Simulation summary

We ran HSE06 hybrid DFT on a F–La defect pair (F_O–La_Zr) in zircon (ZrSiO4) (charge -1, spin 1/2, about Cs symmetry, nucleus: F with 1 Si at 1.65 Å, 1 Zr at 2.38 Å and 1 La at 2.54 Å, part of the defect, 2.38 Å from the atom with the most spin) (remark: this charge is never the stable one; in a test radical the isotropic part was over 25% off the all-electron value) and found that its ¹⁹F principal hyperfine coupling constant (smallest in magnitude) is 13.7 MHz, its intermediate-magnitude principal value of the ¹⁹F hyperfine tensor is -18.4 MHz, its largest-magnitude principal value of the ¹⁹F hyperfine tensor is -23.6 MHz and its core contribution to the ¹⁹F Fermi-contact hyperfine coupling is -6.01 MHz. We ran HSE06 hybrid DFT on a W–F defect pair (W_In–F_i) in IGZO (InGaZnO4) (space group P2/m) (Ga and Zn ordered in rows, charge +1, spin 1/2, on the In site with 6 O at a mean 2.19 Å, about Cs symmetry, nucleus: F with 2 In at 2.19 Å, 3 O at 2.21 to 2.46 Å and 1 Ga at 2.33 Å, part of the defect, 3.52 Å from the atom with the most spin) (remark: sensitive to the k-mesh; rough, as it's sensitive to the k-mesh; in a test radical the isotropic part was over 25% off the all-electron value) and found that its ¹⁹F principal hyperfine coupling constant (smallest in magnitude) is -1.13 MHz, its intermediate-magnitude principal value of the ¹⁹F hyperfine tensor is -3.93 MHz, its largest-magnitude principal value of the ¹⁹F hyperfine tensor is -10.4 MHz and its core contribution to the ¹⁹F Fermi-contact hyperfine coupling is 2.76 MHz. When a F–F defect pair (F_O–F_O) in θ-aluminum oxide (space group C2/m) (charge +1, spin 1/2, on the O site with 3 Al at a mean 1.83 Å and the O site with 3 Al at a mean 1.79 Å, about C1 symmetry, nucleus: F with 3 Al at 1.84 to 1.98 Å, part of the defect, 1.9 Å from the atom with the most spin) is calculated with HSE06 hybrid DFT (remark: this charge is never the stable one; in a test radical the isotropic part was over 25% off the all-electron value), the ¹⁹F principal hyperfine coupling constant (smallest in magnitude) is 1496 MHz, the intermediate-magnitude principal value of the ¹⁹F hyperfine tensor is 1501 MHz, the largest-magnitude principal value of the ¹⁹F hyperfine tensor is 1860 MHz and the core contribution to the ¹⁹F Fermi-contact hyperfine coupling is -51.0 MHz.